DFT results

At the LDA level, SeS2 (#5) (+1% biaxial strain in the (010) plane) shows a mean atomic volume of 21.3 Å³ per atom.

According to r²SCAN, AgCuBr2 (P3m1) has a formation energy of -0.46 eV/atom.

According to MEAM (force field), CuPt3 (#47) (at 10 GPa) has a lowest optical phonon frequency at Γ (imaginary shown as negative) of 95.08 cm^-1.

According to PET-OMAD-S (machine-learned potential), MoTiSeS (#156) (+1.5% uniaxial strain along [11-20], other dimensions held) has an E_strain of 2.386 meV per atom and a uniaxial tensile stress (negative in compression) of 3.377 GPa.

According to GGA-PBEsol, ordered Ge0.2Si0.8 (#160) (+0.75% biaxial strain in the (0001) plane) has an electron effective mass of 0.27 m_e.

According to PET-MAD-S 1.6 (machine-learned potential), ordered In0.5Ga0.5Sb (#59) (at 2 GPa) has a mean atomic volume of 25.2 Å³ per atom.

According to PBEsol+U, ZnCu2SiTe4 (#121) has a calculated minimum direct band gap of 0.506 eV. Experiment gives it a band gap of 1.47 eV (tetragonal).

According to GGA-PBEsol, trigonal Te (P3121) (-2.25% uniaxial strain along [11-20]) has a mean ε_trans of 0.602 %.

At the GGA-PBEsol level, Ni2CuO3 (#12) shows a formation energy of -0.62 eV/atom.

According to GGA-PBEsol, NiCoMn (#107) (remark: not the ground state) has a density of states within about 0.2 eV of the Fermi energy of 1.528 states/eV per atom, an avg. Fermi velocity vF of 1.833 10⁵ m/s, a spin polarisation of the electronic states near the Fermi level of -5.08 % and a highest spin magnetic moment among all atomic sites of 2.493 Bohr magnetons.

At the PET-OMat-S (machine-learned potential) level, OsTiP (#189) (-1% biaxial strain in the (10-10) plane) shows an E_strain of 3.693 meV per atom and an average in-plane stress (tensile positive) of -4.221 GPa.

According to GGA-PBE, PdPt3GeSi3 (#6) (+1.6% biaxial strain in the (001) plane) has an a-axis lattice constant of 5.771 angstrom, a lattice constant b of 3.697 angstrom, a c of 5.974 angstrom, a ρ_calc of 11.06 g/cm^3, an average nearest-neighbor distance of 2.459 angstrom and a shortest Si nearest-neighbour distance of 2.427 angstrom.